DFT results

Task: estimate the strained cells' levels (r²SCAN, without spin-orbit coupling) result for Ba2AgBi (space group Fm-3m) (temperature: 300, bands: hse06, carriers: holes, doping: 19).
Answer: holes' deformation potential 0.2 eV

Task: estimate the r²SCAN+rVV10 result for orthorhombic ordered In0.75Ga0.25N (space group #31).
Answer: density 6.81 g/cm³, energy above competing phases 14 meV/atom and cohesive energy 4.03 eV/atom

Q: What does PBEsol give for MoBO3 (space group R-3c)?
A: The net magnetic moment is 0.0 μB per atom.

Task: estimate the HSE06 result for monoclinic NaAuS (sodium gold sulfide) (space group #12) (temperature: 300).
Answer: lattice thermal conductivity in its best direction at 300 K by the Boltzmann equation in HSE06 2.01 W/(m K), mean lattice thermal conductivity with one isotope of each element at 300 K by the Boltzmann equation in HSE06 1.30 W/(m K), share of the heat-carrying phonons' scattering that is by four-phonon collisions at 300 K by the Boltzmann equation in HSE06 20.0 %, free path beyond which half of the heat is carried at 300 K by the Boltzmann equation in HSE06 12.1 nm, lattice thermal conductivity along a at 300 K by the Boltzmann equation in HSE06 0.93 W/(m K) and lattice thermal conductivity along b at 300 K by the Boltzmann equation in HSE06 0.98 W/(m K)

Q: What does r²SCAN+rVV10 give for tetragonal Sr-Pt-Bi compound Sr4PtBi2 (space group #122)?
A: The volume is 34 Å³ per atom.

Task: estimate the HSE06 result for ZnInON (space group P3m1).
Answer: calculated least direct gap 1.10 eV, calculated band gap with spin-orbit coupling 1.09 eV, density 6.28 g/cm³ and energy above competing phases 94 meV/atom

Task: estimate the r2SCAN result for Mg2Hf3Ge3 (space group P63/mcm).
Answer: formation energy -0.5 eV per atom

Q: What does r²SCAN+U give for tetragonal Mg7NiO8 (magnesium nickel oxide) (space group #123)?
A: The formation energy is -2.8 eV per atom.

Q: What does r²SCAN's bands fitted to HSE06's (with spin-orbit coupling) give for rhombohedral La-Sc-Pd-Bi compound LaScPd2Bi2 (space group #160) (temperature: 300, bands: hse06, doping: 20)?
A: The band gap of the bands used, in HSE06 with spin-orbit coupling, negative for an overlap is 0.17 eV.

Q: What does r²SCAN, from the optical spectrum give for tetragonal Ba3AlO4 (barium aluminum oxide) (space group #140)?
A: The plasma energy of the free electrons is 1.56 eV.

Task: estimate the PBEsol result for tetragonal LiNiPtSb (lithium nickel platinum antimonide) (space group #129).
Answer: resistivity times mean free path 10.5 10⁻¹⁶ Ω m², resistivity times mean free path, along the best axis 7.9 10⁻¹⁶ Ω m², resistivity times mean free path, along the worst axis 12.6 10⁻¹⁶ Ω m², spin polarisation of the current, negative for the minority spin 0.00 % and ratio of the highest to the lowest plasma frequency 1.31

Q: What does r²SCAN, for the best-conducting or the mean polarisation give for tetragonal Al10Si2P7 (space group #119) (remark: above a zero of ε1 at 0.83 eV that is too damped to count)?
A: The energy of the lowest plasmon for the best-conducting or the mean polarisation is 16.93 eV.